DFT results

rev-vdW-DF2 with HSE06 band edges run on ZnInGaO4 (R3m), Ca on Ga's site, with the pure elements as reservoirs (remark: not checked against measurements) finished: defect formation energy at mid-gap = -0.13 eV, energetically most favorable charge state, Fermi level halfway between VBM and CBM = -1 e
rev-vdW-DF2 run on the reaction Si2H6* → SiH3SiH2* + H* on Rh(111) precovered with 1.9 acac per nm², 1.57 nm² cell, acac: acetylacetonate (remark: this method missed its lab check on clean surfaces' barriers; an adsorbed state may be short-lived; only a state on top of the layer, and a chemisorbed one may have been missed; it may split as it lands; the saddle is mainly another motion than the bond's breaking) finished: reaction barrier measured from the adsorbed reactant = 0.42 eV
optB88-vdW//r2SCAN+rVV10 run on methylated amorphous SiO2 (a model of SiOCH), with 2.8 Si-CH3 and 1.4 OH per nm², reaction O-[C4H12NSi]* + Ru(EtCp)(dmpd) → O-Ru(EtCp)* + [C4H12NSi]dmpd (Ru(EtCp)(dmpd) = (2,4-dimethylpentadienyl)(ethylcyclopentadienyl)ruthenium) at a full inhibitor layer of bis(dimethylamino)dimethylsilane (bound by SiMe2(NMe2)2 + H* → SiC4H12N* + C2H7N; 0.7 per nm²), 1.45 nm² cell (remark: not checked against measurements; one patch of a glass that a learned potential made; the slab may have a lower form) finished: ΔE, separated reactants → adsorbed products = 0.53 eV, net reaction energy with reactants and products at infinite separation = 2.66 eV
PBEsol ΔSCF on r2SCAN+rVV10 geometries run on clean RuAl(110), surface Ru atom (bonded to 6 Al and 4 Ru, and to O and Si of the adsorbate; 0.2 Å above the adsorbate-free surface's top heavy atom) beside reacted Si(OEt)4 (split into C6H15O3Si (on Al and Ru) and C2H5O (on Al and Ru)), adsorbed at an areal density of 1.00/nm² (remark: its lab check passed, but had no case like this; other products may be lower) finished: XPS chemical shift of Ru 3d5/2 from the substrate component = 0.31 eV
scalar-relativistic CCSD(T) run on isolated neutral In–Os diatomic system, lowest state found, E(AB) − E(A) − E(B) (remark: not checked against measurements) finished: interaction energy at a separation of 0.9 Å = 455.0 eV, interaction energy at a separation of 1 Å = 286.6 eV
rev-vdW-DF2 run on CHD* on Ni(111), chd: 1,3-cyclohexadiene (remark: this method missed its lab check) finished: adsorption energy ΔE_ads (exothermic negative) = -1.80 eV, energy of formation from CH4(g) and H2(g) = 4.75 eV
PBEsol ΔSCF on r2SCAN+rVV10 geometries run on O-precovered Ru(0001) (0.25 ML, hcp sites, 2×2), O atom (bonded to C and Si; one of 2 alike) of intact adsorbed Si(OEt)4, adsorbed at an areal density of 0.99/nm² (remark: its lab check passed, but had no case like this; the hole is probably overscreened in this small cell) finished: O 1s binding energy (referenced to the Fermi level, calibrated to one measured line) = 532.59 eV
PBE0-D3(BJ)//ωB97X-D3(BJ) run on gaseous GeH2Cl2, name: dichlorogermane (remark: not checked against measurements) finished: adiabatic ionization energy = 10.74 eV, electron affinity E(optimized neutral) − E(optimized anion) = 1.02 eV, vertical detachment energy (VDE) of the anion = 2.98 eV
scalar-relativistic LDA run on free pair of neutral scandium atoms, head-on approach along the lowest potential curve found, at the stated c.m. energy (remark: not checked against measurements) finished: distance of closest approach r0 at E = 1000 eV = 0.4811 angstrom, distance of closest approach r0 at E = 3000 eV = 0.3203 angstrom
HSE06+rVV10 on r2SCAN+rVV10 geometries run on one Sr atom on free-standing monolayer 1T-SnS2 with two S vacancies, one in each face and as close as they can be, where it lands, in a periodic sheet of 46 atoms finished: HOMO energy referenced to vacuum at the atom-bearing face = -4.85 eV, ε_LUMO relative to E_vac on the atom's side = -3.44 eV
rev-vdW-DF2 + harmonic transition-state theory run on inward hopping of H at the Si termination of IrSi(011), axes b < a < c, 1.3 H atoms/nm², from its most stable site up to 2.15 Å deep to that 2.15 to 4.3 Å deep, no tunneling (remark: not checked against measurements; a whole plane shifted sideways, so it may depend on the slab's size) finished: rate constant at 200 °C expressed as log₁₀(k/s⁻¹) = 8.9, rate constant at 300 °C expressed as log₁₀(k/s⁻¹) = 9.6, rate constant at 400 °C expressed as log₁₀(k/s⁻¹) = 10.1
r2SCAN+rVV10//rev-vdW-DF2 run on ScBr on the Al-precovered (13.8 atoms nm⁻²), Al/Sc-terminated Al3Sc(111) surface, in-plane cell area 1.16 nm² (remark: the same calculation in rev-vdW-DF2 missed its lab check on clean surfaces) finished: formation energy E_f with respect to solid scandium and gaseous HBr and H2 = -2.05 eV, weakening of adsorption relative to the clean surface (positive if weaker) = 0.51 eV
DD-PBE0 run on Cl dopant at the O site of amorphous In-Zn-O with cation ratio In:Zn = 1:1, at an O site with original In–O bond lengths of 2.08, 2.09, 2.26 and 2.33 Å (remark: a learned potential made the glass; not checked against measurements; one site in one model; includes a lasting rearrangement of the glass) finished: energy change on filling the oxygen vacancy from ½Cl2 (charge +2 before and +1 after, Fermi level at the conduction band edge, negative if favourable) = -1.22 eV
HSE06 on r2SCAN geometries run on extra Sn atom in organosilicate glass (SiCOH) with CH2 as a quarter of its bridges, in charge state +2, EF = (E_VBM + E_CBM)/2, averaged over the most favourable site per cell (remark: not checked against measurements; the glass is a bond-switching model) finished: E_sol vs. isolated Sn atom = 0.82 eV
r2SCAN+rVV10//rev-vdW-DF2 run on SiHBr2* → SiBr2* + H* on Si-terminated TiSi(210) (b < c < a) (remark: not checked against measurements) finished: energy change of the surface reaction, each species adsorbed on its own = 0.14 eV
scalar-relativistic r2SCAN run on isolated neutral Mn–Pd diatomic system, Φ = V/VC, with VC the bare-nucleus Coulomb repulsion, lowest electronic state found (remark: not checked against measurements) finished: ratio of the interatomic potential to the unscreened nuclear Coulomb repulsion at 0.6 Å = 0.0366, ratio of the interatomic potential to the unscreened nuclear Coulomb repulsion at 0.7 Å = 0.0233, ratio of the interatomic potential to the unscreened nuclear Coulomb repulsion at 0.8 Å = 0.0152, ratio of the interatomic potential to the unscreened nuclear Coulomb repulsion at 0.9 Å = 0.0102, ratio of the interatomic potential to the unscreened nuclear Coulomb repulsion at 1 Å = 0.00697, ratio of the interatomic potential to the unscreened nuclear Coulomb repulsion at 1.1 Å = 0.00473
B2GP-PLYP-D3(BJ)//ωB97X-D3(BJ) run on gas-phase dissociative electron attachment e⁻ + IrCp(C4H6) → Ir(C4H6)⁻ + Cp, ligand: butadiene (remark: not checked against measurements) finished: thermochemical threshold at 0 K = 4.55 eV
CCSD(T)//ωB97X-D3(BJ) run on gaseous Al(OiPr), name: isopropoxoaluminium (remark: not checked against measurements) finished: vertical ionization potential = 8.72 eV, adiabatic ionization energy = 8.58 eV
RPBE//r2SCAN+rVV10 run on Cu(111) + 18.2 Br/nm² (adsorbed on the bare surface), removal of one surface atom as CuBr(g), surface area of 0.66 nm² per cell (remark: not checked against measurements; a rebuilt layer, which a real surface needn't reach; an upper bound) finished: energy of removal at the most favourable site found, using surface ligands where any are needed = 0.77 eV
HSE06 on r2SCAN geometries run on non-crystalline Ga2O3, H atom (of a hydroxyl; nearest O at 0.981 and 1.54 Å; its O has Ga at 1.93 Å (which has 5 O), Ga at 1.96 Å (5 O)) at interstitial H (charge -1; as a hydroxyl; nearest metals Ga at 2.4 Å, Ga at 2.5 Å, Ga at 2.5 Å, Ga at 2.6 Å and Ga at 2.7 Å) (remark: such values missed their lab check, which had only other elements; a learned potential made the glass; metals trap two of the electrons, and in HSE06 such forms are almost never as stable as charge +1; includes a lasting rearrangement of the glass) finished: C_Q (e²qQ/h) of ²H = 0.225 MHz, asymmetry parameter η of the electric field gradient tensor = 0.04
DFT-r2SCAN run on Ta (tantalum) (Im-3m), Ru impurity (remark: this method missed its lab check on differences between solutes) finished: Q_vac (equilibrium, from the most stable site) = 4.88 eV
one-shot HSE06 on r2SCAN+rVV10 orbitals and geometries run on a free-standing (111) film of 5 cation layers cut from cubic (Fm-3m) HfO2, in-plane lattice relaxed, with areas as cut, bare, held to its symmetry (remark: this method missed its lab check; keeps its phase only while its symmetry is held; the k-mesh can miss a band edge) finished: mean bulk-based ionization potential (IP) of the top and bottom surfaces = 7.97 eV
RPBE-D3(0) on r2SCAN+rVV10 geometries run on one H2S molecule on freestanding N-doped porous graphene (pore of one missing six-atom ring, 6 substitutional N atoms at the rim) (remark: r2SCAN+rVV10 missed its lab check on the few such cases measured; one such state, which may not be the lowest) finished: energy relative to the free gas (dissociated and chemisorbed) = -0.23 eV
r2SCAN on r2SCAN+rVV10 geometries run on unsupported 10-cation-layer (111) slab cleaved from ferroelectric o-ZrO2 (Pca21), polarization along c, per 46 Å² cell: 4 H2O on each side, 1 H⁺ removed from the positive side and added to the negative side (remark: not checked against measurements; some molecules are loosely bound and turn easily; sensitive to the arrangement of H) finished: electron potential energy in vacuum outside the positive polar surface minus that outside the negative one = 1.04 eV
rev-vdW-DF2//r2SCAN+rVV10 run on bare C54-TiSi2(001) slab, reaction MoO2Cl2 → MoO2Cl* + Cl* at a full inhibitor layer of butanal (bound by butanal → C4H7O* + H*; 3.8 per nm²), less one molecule per cell,, A = 1.57 nm² per cell (remark: not checked against measurements; an unconfirmed saddle; the inhibitors move aside, over an unknown barrier; the slab has a lower form) finished: transition-state level, with the zero of energy at the separated reactants = -2.15 eV, Ea from the adsorbed state = 0.83 eV
DFT-HSE06 run on a Si dangling bond (backed by two Si and one Ge) near the interface of SiO2 on Si0.5Ge0.5(001) strained to Si, 0.8 Å into the Si0.5Ge0.5 from interface 2, total charge 0, reaction: Si• + HF → Si-F + H (remark: one path at one site in one model; the bonds that change differ from those named; the released atom ends up bonded, not free; not checked against measurements) finished: forward reaction barrier = 1.37 eV, reverse activation energy = 2.05 eV, reaction energy = -0.68 eV
HSE06 (partly with r2SCAN force constants) + T-matrix run on 4H-silicon carbide, Br_C defect, polytype 4H, h site of the C sublattice, defect charge +3 (remark: not checked against measurements; the defect's scattering is probably a little low; a weak resonance can come from the cell's size; from a small supercell, whose images affect the defect strongly) finished: resonant frequency of phonon–defect scattering = 5.0 THz
r2SCAN-D4/SMD//B3LYP-D4 run on the aqueous cleavage of the Ge-Sn bond of Ge(OH)3-SnH3 (a cluster model of GeSn) by OH⁻, 3 further explicit waters, etchant at 1 mol/L, associative path (remark: this method missed its lab check; the change with temperature is unreliable) finished: log10(k_Eyring/s⁻¹) per bond at 80 °C with 1 mol/L etchant = 2.7
rev-vdW-DF2 run on surface reaction SiH3F_ads → SiH3_ads + F_ads on NiSi(111), Ni/Si termination (remark: this method missed its lab check) finished: reaction barrier measured from the adsorbed reactant = 0.71 eV, transition-state level on the energy profile, with the gas-phase reactant as zero = 0.40 eV
rev-vdW-DF2//r2SCAN+rVV10 run on hydroxylated α-Al2O3(0001) with 15.3 bridging OH/nm², reaction O-H* + ZnEt2 → O-ZnEt* + C2H6 (first ligand exchange), A = 1.37 nm² per surface cell (remark: not checked against measurements) finished: adsorption energy prior to reaction, negative for binding = -0.64 eV, net reaction energy including product desorption, from separated reactants to separated products = -1.43 eV, pre-desorption reaction energy, from separated reactants to adsorbed products = -1.69 eV, E_des of the gaseous product = 0.26 eV
ωB97M-V//ωB97X-D3(BJ) run on gaseous NbF4Cl, name: chlorotetrafluoroniobium finished: Cl(3p) character of the hole left by vertical ionisation = 86 %, F(2p) character of the hole left by vertical ionisation = 11 %, rms radius of the orbital vacated by ionization without geometry relaxation = 1.4 angstrom
PBEsol + Boltzmann transport with a constant mean free path run on SrPtIn2 (Cmcm), at the r2SCAN equilibrium geometry, lattice constants ordered a < c < b (remark: the same calculation in r2SCAN missed its lab check) finished: initial slope dρ_H/dB of the ordinary Hall resistivity for B ∥ a at 295 K (negative if electron-like) = -6.29 ×10⁻¹⁰ m³/C, weak-field ordinary Hall coefficient at 295 K with the magnetic field along the b axis = 1.92 ×10⁻¹⁰ m³/C, ordinary part of the weak-field Hall coefficient at 295 K for H//c (RH < 0 if electron-like) = -2.01 ×10⁻¹⁰ m³/C, direction-averaged ordinary low-field Hall coefficient RH at 295 K (negative for electrons) = -2.13 ×10⁻¹⁰ m³/C